Simulation summary

* Be (space group P63/mmc, hexagonal): LAK (remark: without LO-TO splitting) top zone-centre optical mode 723 cm⁻¹